Calculated properties

Task: estimate the HSE06@PBE result for the (010) face of β-Ga$_2$Se$_3$ (space group #9) (5.8 Å film).
Answer: EA 3.84 eV